Computed values

tetragonal SnTcO<sub>4</sub> (I4<sub>1</sub>md) was studied in r²SCAN, where its largest altermagnetic band splitting equals 0.66 eV, its mean altermagnetic band splitting equals 0.137 eV and its energy gain of the most stable altermagnetic configuration over the lowest non-altermagnetic one equals 21.3 meV per magnetic atom.

cubic TaMoMn<sub>4</sub> (F-43m) was studied in r²SCAN, where its shear modulus G equals 90 GPa and its modulus of elasticity equals 215 GPa.

Within r²SCAN, monoclinic FeIn<sub>2</sub>Si (P2<sub>1</sub>/m) is found to have a calculated band-gap energy of 0.0 eV.

Zn2N (P-3m1) was studied in r²SCAN, where its calculated band-gap energy equals 0.0 eV.

Within r²SCAN, Si2CO6 (I41/amd) is found to have a volume per atom of 14 A^3/atom.

Within PBEsol, the (211) surface of NiPd2Cu (P4/mmm) is found to have a workfunction of 5.0 eV.

AmCo2 (I41/amd) was studied in r²SCAN, where its density ρ equals 12.64 g/cm^3, its decomposition energy (negative if stable) equals 36 meV per atom, its E<sub>coh</sub> equals 3.88 eV per atom and its D(E<sub>F</sub>) equals 1.31 per eV per atom.

Within HSE06, trigonal In<sub>2</sub>VTe<sub>4</sub> (P-3m1) is found to have a calculated minimum direct energy gap of 1.13 eV.

Within r²SCAN, triclinic Cu<sub>3</sub>GaO<sub>3</sub> (P1) is found to have a volume per atom of 11 A^3/atom.

Within r²SCAN+rVV10, monoclinic NbNi<sub>2</sub>As<sub>3</sub> (C2/m) is found to have a formation energy of -0.4 eV per atom.

Within r²SCAN, tetragonal PtIr<sub>2</sub>O<sub>6</sub> (P4<sub>2</sub>/mnm) is found to have a formation energy of -0.8 eV per atom.

Within r²SCAN, Sr2Ta4H13 (F-43m) is found to have a compression modulus of 114 GPa.

tetragonal MgSc<sub>4</sub>ON<sub>4</sub> (I4/m) was studied in r²SCAN, where its magnetization M equals 0.0 μ_B/atom.

NaNiF3 (Cmcm) was studied in a study of an altermagnet's splitting in HSE06 (with r²SCAN's k-mesh correction) (remark: from a coarse k-mesh), where its average altermagnetic splitting ⟨ΔE⟩ from HSE06 equals 0.002 eV.

hexagonal Ti<sub>2</sub>Mn<sub>3</sub>Al (P6<sub>3</sub>/mmc) (double counting: fixed, bands: pbesol, kelvin: 600) was studied in PBEsol+DMFT at 600 K with a fixed double counting, paramagnetic, where its DMFT bandgap E<sub>g</sub> in the PM phase equals 0.0 eV, its DMFT mass enhancement 1/Z equals 1.92, its electronic specific heat coefficient γ per formula unit from dynamical mean-field theory equals 25.0 mJ/(mol K²), its largest long-lived local moment along one axis in paramagnetic DMFT equals 0.92 μ_B and its largest equal-time local moment along one axis in DMFT equals 2.31 μ_B.

Within PET-MAD, harmonic, on a structure that the potential relaxed and DFT didn't, triclinic Zr<sub>2</sub>O<sub>4</sub>(CO<sub>2</sub>) (P-1) is found to have a lowest zone-center optical phonon frequency (MLIP, imaginary shown as negative) of 11 cm-1, a highest Γ-point phonon frequency without LO-TO splitting (machine-learning potential) of 2339 cm-1, a lowest cell-doubling zone-boundary phonon frequency (MLIP, imaginary modes shown as negative) of -21 cm-1, a largest imaginary phonon frequency from a machine-learning potential (given as negative, 0 if none) of -21 cm-1 and a highest phonon frequency from a machine-learned interatomic potential of 2339 cm-1.

cubic Nb<sub>5</sub>Co<sub>3</sub> (Im-3m) was studied in PBEsol, where its magnetization M equals 0.5 μ_B/atom.

Within r²SCAN+U, orthorhombic Ti<sub>2</sub>GeO<sub>3</sub> (Pmc2<sub>1</sub>) is found to have a magnetization M of 0.0 μ_B/atom.

YZr2Te3 (Imm2) was studied in r²SCAN+rVV10, where its formation energy equals -1.2 eV per atom.

orthorhombic MgNiFeSnSe<sub>4</sub> (Pmmn) was studied in r²SCAN+rVV10, where its volume per atom equals 22 A^3/atom.

Within r²SCAN, orthorhombic Rh<sub>2</sub>PtSn (Pmmn) is found to have a formation energy of -0.3 eV per atom.

Within r²SCAN, hexagonal Nb<sub>2</sub>VN<sub>3</sub> (P-6m2) is found to have a maximum atomic magnetic moment μ<sub>max</sub> of 1.23 μ_B, a magnetisation μ<sub>0M</sub> of 0.00 T, an absolute spin polarisation at the Fermi level of 0.00 % and a ferromagnetic stabilization energy relative to the lowest competing magnetic order of -91 meV per magnetic atom.

hexagonal NaRh<sub>2</sub>NbO<sub>6</sub> (P6<sub>3</sub>/m) was studied in r²SCAN, where its formation energy equals -1.8 eV per atom.

Within r²SCAN+U+rVV10, cubic Fe<sub>3</sub>TeI<sub>4</sub> (P2<sub>1</sub>3) is found to have a formation energy of -0.2 eV per atom.

tetragonal Ti<sub>2</sub>MnFeRuCu (P4/nmm) was studied in r²SCAN, where its density ρ equals 7.52 g/cm^3, its decomposition energy (negative if stable) equals 70 meV per atom, its E<sub>coh</sub> equals 4.90 eV per atom and its D(E<sub>F</sub>) equals 0.56 per eV per atom.

tetragonal GaSnTaS<sub>5</sub> (P4/nmm) was studied in r²SCAN+rVV10, where its magnetization M equals 0.0 μ_B/atom.

monoclinic In<sub>2</sub>TaO<sub>5</sub> (Cc) was studied in r²SCAN, where its volume per atom equals 14 A^3/atom.

Within r²SCAN, rhombohedral Mg<sub>2</sub>Hf<sub>3</sub>Ta<sub>2</sub>N<sub>8</sub>H<sub>2</sub> (R-3m) is found to have a volume per atom of 10 A^3/atom.

Within r²SCAN+U, MnFeIn2O6 (Pmmn) is found to have a calculated band-gap energy of 1.7 eV.

Within HSE06, monoclinic Ca<sub>3</sub>NbO<sub>5</sub> (P2<sub>1</sub>/c) is found to have a maximum atomic magnetic moment μ<sub>max</sub> of 0.39 μ_B, a magnetisation μ<sub>0M</sub> of 0.00 T and a ferromagnetic stabilization energy relative to the lowest competing magnetic order of -8 meV per magnetic atom.

Within r²SCAN, cubic Ti<sub>4</sub>Fe<sub>3</sub>CoSb<sub>4</sub> (P-43m) is found to have a volume per atom of 18 A^3/atom.

Within r²SCAN+U+rVV10, Tutton salt Tl<sub>2</sub>Mn(SO<sub>4</sub>)<sub>2</sub>·6H<sub>2</sub>O is found to have a formation energy of -1.3 eV per atom.